GGA-PBE run on NiPdRh4S8 (space group F-43m) finished: cell length a = 9.846 Å, ρ = 5.798 g/cm3, mean distance to the closest neighbouring atom = 2.304 Å, shortest Rh–neighbor distance in the first coordination shell = 2.366 Å, longest Rh–neighbour distance in the first coordination sphere = 2.395 Å
GGA-PBE run on Co17Nd2B3 (space group R-3m) finished: cell length a = 8.703 Å, lattice parameter c = 12.25 Å
PBE+U run on ordered Cs0.5Rb1.5CoO2 (space group P-1) finished: cell length a = 6.877 Å, b-axis length = 7.152 Å, lattice parameter c = 11.21 Å
GGA-PBE run on Nb2TaNa3O9 (space group P-3m1), pressurized to 15 GPa finished: cell length a = 5.495 Å, lattice parameter c = 6.729 Å, ρ = 5.471 g/cm3, mean distance to the closest neighbouring atom = 2.101 Å, shortest Na–neighbor distance in the first coordination shell = 2.740 Å, longest Na–neighbour distance in the first coordination sphere = 2.756 Å
GGA-PBEsol run on Ca4NSbBr2 (space group I-4m2), pressurized to 1 GPa finished: cell length a = 5.762 Å, lattice parameter c = 12.20 Å, ρ = 3.737 g/cm3, mean distance to the closest neighbouring atom = 2.676 Å, shortest Br–neighbor distance in the first coordination shell = 2.882 Å, longest Br–neighbour distance in the first coordination sphere = 3.111 Å
r²SCAN run on NiPtGeSi (space group P2_1/m) finished: cell length a = 5.328 Å, b-axis length = 3.545 Å, lattice parameter c = 6.038 Å, ρ = 10.32 g/cm3, mean distance to the closest neighbouring atom = 2.365 Å, conventional-cell β = 90.07 deg
GGA-PBE run on Hg2Cd4STe5 (space group P3m1), uniaxial [0001] strain of -1% finished: cell length a = 4.630 Å, lattice parameter c = 22.36 Å, ρ = 6.082 g/cm3, mean distance to the closest neighbouring atom = 2.789 Å, shortest Cd–neighbor distance in the first coordination shell = 2.558 Å, longest Cd–neighbour distance in the first coordination sphere = 2.849 Å
GGA-PBE run on ordered In0.6Al0.4As0.4Sb0.6 (space group Imm2), (001) biaxial strain, ε = -0.75% finished: cell length a = 4.410 Å, b-axis length = 4.412 Å, lattice parameter c = 31.55 Å, ρ = 4.942 g/cm3, mean distance to the closest neighbouring atom = 2.674 Å, shortest As–neighbor distance in the first coordination shell = 2.551 Å
GGA-PBE run on B20 FeSi, (111) biaxial strain, ε = +0.5% finished: cell length a = 4.455 Å, ρ = 6.304 g/cm3, mean distance to the closest neighbouring atom = 2.276 Å, shortest Si–neighbor distance in the first coordination shell = 2.268 Å, longest Si–neighbour distance in the first coordination sphere = 2.772 Å, out-of-plane strain normal to (111) = -0.253 % [measured: unstrained FeSi (FeSi type (B20), P213): a = 4.476 Å; unstrained FeSi (cubic, P213): density 6.21 g/cm³]
GGA-PBE run on ordered PbZr0.6Ti0.4O3 (space group R3m), (0001) biaxial strain, ε = +2.4% finished: cell length a = 5.952 Å, lattice parameter c = 35.79 Å, ρ = 7.467 g/cm3, mean distance to the closest neighbouring atom = 2.081 Å, shortest O–neighbor distance in the first coordination shell = 1.881 Å, longest O–neighbour distance in the first coordination sphere = 2.445 Å
GGA-PBEsol run on AlGa5P6 (space group Cm), (001) biaxial strain, ε = +4.5% finished: cell length a = 14.92 Å, b-axis length = 4.012 Å, lattice parameter c = 8.890 Å, ρ = 3.654 g/cm3, mean distance to the closest neighbouring atom = 2.375 Å, shortest Ga–neighbor distance in the first coordination shell = 2.353 Å
PBE+D3(BJ) run on ordered In0.25Ga0.75Te (space group P3m1) finished: cell length a = 4.124 Å, lattice parameter c = 16.90 Å, ρ = 5.564 g/cm3, mean distance to the closest neighbouring atom = 2.627 Å, shortest Ga–neighbor distance in the first coordination shell = 2.451 Å, longest Ga–neighbour distance in the first coordination sphere = 2.698 Å